Computed values

tetragonal LaRuIrB2 (lanthanum ruthenium iridium boride) (space group No. 119), (1 0 0) facet, 3.9 Å slab
functional: SG4
surface energy: 2.31 J/m2

ZrTiSn (space group P-62m), (10-10) surface, 12.9 Å film
functional: LDA
remark: doubtful: it includes the strain energy of another functional's geometry
surface energy: 2.24 J/m2

monoclinic In2Al3P2As3 (space group No. 5), (1 0 0) facet, 13.6 Å slab
functional: r2SCAN+SOC
remark: doubtful: it includes the strain energy of another functional's geometry
surface energy: 1.12 J/m2

trigonal CaIr2O6 (calcium iridium oxide) (space group No. 162), (10-11) facet, 6.6 Å slab
functional: r²SCAN
remark: doubtful
surface energy: 0.93 J/m2

tetragonal Pd-Ni compound Pd4Ni (space group No. 139), (1 0 1) facet, 8.1 Å slab
functional: r²SCAN
surface energy: 1.83 J/m2

monoclinic CsC2N5 (space group No. 15), (0 0 1) facet, 12.0 Å slab
functional: HSE
surface energy: 0.05 J/m2

monoclinic GaAl2PSb2 (space group No. 8), (0 1 0) facet, 10.5 Å slab
functional: PET-OMAD-S+D3(BJ) (machine-learned potential)
surface energy: 0.91 J/m2

tetragonal magnesium germanium nitride (space group No. 122), (1 1 0) facet, 6.6 Å slab
functional: LDA
surface energy: 2.12 J/m2

tetragonal Mg-Ta-Pt compound Mg2TaPt3 (space group No. 123), (1 0 1) facet, 11.1 Å slab
functional: r²SCAN
surface energy: 1.90 J/m2

Ag7Cu3 (space group Amm2), (010) surface, 7.9 Å film
functional: PET-OMAD-S (machine-learned potential)
surface energy: 1.23 J/m2

PdNiAu6 (space group I4/mmm), (100) surface, 8.1 Å film
functional: GGA-PBEsol
surface energy: 1.41 J/m2

tetragonal Sr-Mg-Pd-Ga compound SrMgPd2Ga (space group No. 119), (1 0 0) facet, 4.2 Å slab
functional: GGA-PBEsol
surface energy: 0.93 J/m2